First-principles data

formula, case, functional, remark, result
α-cristobalite SiO2(101) with a single-silanol density of 4.9 nm⁻², "band of the C-H stretch of CH2 bonded to two C (the higher in wavenumber of 2 such; one mode per cell) at the reacting site after the step Ru(chd)(CO)3 → Ru(chd)(CO)2* + CO (chd = 1,3-cyclohexadiene), cell area 1.6 nm²", PBEsol, the product may have lower forms, mean length of the stretching bonds 1.104 Å
amorphous InGaZnO4 with a surface OH density of 6.9 nm⁻², "band of the Ga-O stretch of OH bonded to Ga (one mode per cell) at the reacting site after the step O-Si(SiCl3)Cl2* + H2O → O-Si(SiCl3)Cl(OH)* + HCl (earlier: Si2Cl6 binds at O-H and loses Cl as HCl; SiCl3 = trichlorosilyl), cell area 1.2 nm²", rev-vdW-DF2, "one small patch, and a learned potential made the glass; the product may have lower forms", mean length of the stretching bonds 1.861 Å
"NH2/NH-terminated β-Si3N4(0001) (6.0 NH2 nm⁻², 6.0 NH nm⁻²)", "band of the N-H stretch of weakly hydrogen-bonded NH bonded to two Si (one mode per cell) at the reacting site after the step Ru(chd)(CO)3 → Ru(chd)(CO)2* + CO (chd = 1,3-cyclohexadiene), cell area 1.5 nm²", r²SCAN+rVV10, the product may have lower forms, mean length of the stretching bonds 1.017 Å; Cartesian force constant between the bond's two atoms (along the bond) 39.6 eV/Å²; hydrogen-bond length from H to N 2.38 Å
"Ru(0001) with 0.25 ML of O in hcp hollows, (2×2)", "band of the C-H stretch of CH3 bonded to N (the highest in wavenumber of 3 such; 3 modes per cell) at the reacting site after the step Ti(NMe2)4 → Ti(NMe2)3* + NMe2*, cell area 1.0 nm²", rev-vdW-DF2, the product may have lower forms, mean length of the stretching bonds 1.108 Å